Calculated properties

Q: What does DFT (r2SCAN) give for Li₃MgZrNb₃W₄O₂₄ (Pmm2, #25)?
A: The average volume per atom is 11 Å³/atom.

Q: What does r²SCAN+rVV10 give for BiSiSe2 (R-3m)?
A: The net spin moment is 0.0 μB/atom.

Q: What does DFT (r2SCAN) give for NbNiOs (Pnma)?
A: The average volume per atom is 14 Å³/atom.

Q: What does hybrid DFT (HSE06) give for pyrochlore Lu₂Pt₂O₇?
A: The theoretical E_g^dir is 3.87 eV, the volumetric mass density is 11.10 g/cc and the formation energy ΔE_cp relative to the most competing phases is -134 meV atom⁻¹.

Task: estimate the Slack's formula on r²SCAN's elastic constants result for Ca₂Mg(CO₃)₃ (Cc, #9).
Answer: κ_L (Slack, 300 K) 2.3 W/m·K

Task: estimate the r²SCAN+U result for MnTi₂O₆ (P4₂/mnm, #136).
Answer: ΔH_f -2.8 eV/atom

Task: estimate the DFT (r2SCAN) result for Ca3BeAl6O13 (R3m).
Answer: average volume per atom 13 Å³/atom

Q: What does r²SCAN+rVV10 give for Pd4Cu3H3 (I4mm)?
A: The ΔH_f is -0.1 eV/atom.

Q: What does r²SCAN+rVV10 give for BaGe₂Te₅ (I-42d, #122)?
A: The volumetric mass density is 5.14 g/cc, the formation energy ΔE_cp relative to the most competing phases is 70 meV atom⁻¹ and the energy of cohesion is 3.36 eV/atom.

Task: estimate the hybrid DFT (HSE06) result for Be₂B₂PN₅ (C2, #5).
Answer: net spin moment 0.0 μB/atom

Q: What does hybrid DFT (HSE06) give for Rb₅AlO₄ (Pbca, #61)?
A: The theoretical E_g^dir is 2.81 eV.

Task: estimate the r²SCAN+rVV10 result for ZnBe₄Se₅ (R3m, #160).
Answer: volumetric mass density 4.55 g/cc, formation energy ΔE_cp relative to the most competing phases 27 meV atom⁻¹ and energy of cohesion 3.97 eV/atom

Task: estimate the DFT (r2SCAN) result for Cu₃Al (P6₃/mmc, #194).
Answer: volumetric mass density 7.49 g/cc, formation energy ΔE_cp relative to the most competing phases -1 meV atom⁻¹, energy of cohesion 4.02 eV/atom and density of states at the Fermi level 0.30 per eV per atom

Q: What does DFT (r2SCAN) give for Hg₃CdO₄ (I-42m, #121)?
A: The ΔH_f is -0.4 eV/atom.

Task: estimate the r²SCAN+rVV10 result for CdZn3Sb8O16 (P1).
Answer: average volume per atom 16 Å³/atom

Q: What does DFT (r2SCAN) give for ZnV₄O₁₁ (C2/m, #12)?
A: The volumetric mass density is 4.18 g/cc, the formation energy ΔE_cp relative to the most competing phases is 26 meV atom⁻¹ and the energy of cohesion is 5.58 eV/atom.